Simulation summary

Cu2MgGeTe4 (I-42m, #121) was studied in PET-OMat-S+D3(BJ) (machine-learned potential), where its modulus of rigidity (Hill average) equals 17.78 GPa, its aggregate Young's modulus Y (VRH) equals 47.79 GPa, its C11 equals 65.82 GPa, its C12 equals 45.22 GPa, its C13 equals 43.58 GPa and its C33 equals 62.66 GPa. Mg3Cd3Se2Te4 (P3m1, #156) (under biaxial strain of +1% in the (0001) plane) was studied in r²SCAN (remark: without LO-TO splitting), where its maximum zone-center phonon frequency (no LO-TO splitting) equals 299 cm⁻¹. the lithium gold hydride LiAuH2 (R-3m, #166) (+3% axial strain along [0001] at fixed cross-section) was studied in r²SCAN, where its theoretical VBM–CBM gap equals 0.76 eV. Zr4InAl (P-6m2) was studied in WC (remark: doubtful: it includes the strain energy of another functional's geometry), where its formation enthalpy equals -0.32 eV atom⁻¹. Within PBEsol+SOC, Hf3Pt2Au intermetallic (P4/mmm, #123) is found to have an average DOS within approximately ±0.2 eV of the Fermi level of 0.834 states/eV per atom. BiSbAlS4Cl (Cm, #8) was studied in SevenNet-l3i5+D3(BJ) (machine-learned potential), where its volume equals 21.4 Å^3/atom. Hf2SnSiO8 (Cmm2) was studied in PET-OMat-S (machine-learned potential), where its bulk modulus B equals 210 GPa. Ca2IrAgN (P4/mmm) was studied in HSE06, where its theoretical VBM–CBM gap equals 0.00 eV. the cesium lithium fluoride CsLi2F3 (I4/mmm, #139) was studied in evGW@r2SCAN, where its theoretical VBM–CBM gap equals 12.20 eV. Within HSE06, MgZn4SeS2Te2 (Cm) is found to have a theoretical VBM–CBM gap of 2.20 eV. the indium phosphide InP (+1.6% axial strain in the [110] direction) was studied in r²SCAN, where its calculated density equals 4.666 g/cc, its average nearest-neighbor distance equals 2.559 Å, its shortest In nearest-neighbour distance equals 2.559 Å, its maximum first-shell bond length around indium equals 2.569 Å and its average strain perpendicular to the loading direction equals -0.442 %. In experiments on unstrained InP (cubic -43m, F-43m), the density is 4.787 g/cm³. Within HSE06, Ge7C (Amm2, #38) (under biaxial strain of -1.6% in the (001) plane) is found to have a theoretical VBM–CBM gap of 0.00 eV. Within GFN1-xTB (tight binding), Al4NP3 (R3m) is found to have a volume of 19.4 Å^3/atom. AlGa3N2P2 (P3m1, #156) was studied in HSE06 (remark: doubtful: differences from other cells or methods may come from unequal k-meshes, smearings or other settings; without LO-TO splitting), where its maximum zone-center phonon frequency (no LO-TO splitting) equals 667 cm⁻¹. Within SevenNet-0 (machine-learned potential), Pb3TeO4I2 (Amm2, #38) is found to have a volume of 23.6 Å^3/atom. Within rSCAN, CuAl intermetallic (Pm-3m, #221) (under biaxial strain of +2.4% in the (001) plane) (remark: doubtful) is found to have an energy difference ΔE with respect to the unstrained lattice of -6.535 meV atom⁻¹. Within PET-OMAD-S (machine-learned potential), In5P3As2 (I-4m2, #119) is found to have a volume of 26.5 Å^3/atom. the barium lanthanum niobium oxide Ba2LaNbO6 (I4/m, #87) (-0.8% axial strain in the [100] direction) was studied in GGA-PBEsol, where its minimum optical phonon frequency ω_min at the Γ point (imaginary modes negative) equals -54.72 cm⁻¹. the indium aluminum antimonide InAlSb2 (R3m, #160) (+1.6% axial strain along [11-20] at fixed cross-section) was studied in HSE06, where its theoretical min. direct gap equals 0.915 eV, its energy difference ΔE with respect to the unstrained lattice equals 2.284 meV atom⁻¹ and its stress along the uniaxial loading direction (positive for tension) equals 1.406 GPa. Within LDA, the barium silver oxide BaAgO2 (P4/mmm, #123) is found to have a volume of 15.7 Å^3/atom. Within r²SCAN, the nickel bismuth telluride NiBiTe (Pmn2_1, #31) is found to have a formation enthalpy of -0.16 eV atom⁻¹. the strontium calcium sulfide SrCaS2 (R-3m, #166) was studied in LDA, where its me* equals 0.41 m_e. Ni2GeS4 (I-42m, #121) was studied in r²SCAN, where its calculated density equals 4.058 g/cc, its average nearest-neighbor distance equals 2.181 Å, its length of lattice vector a equals 5.132 Å, its unit cell dimension c equals 9.890 Å and its mean distance d_avg of the 4 nearest atoms from the Ni site equals 2.169 Å. Within MACE-MPA-0 (machine-learned potential), BaZrCo2 intermetallic (P4/mmm, #123) is found to have a volume of 21.3 Å^3/atom.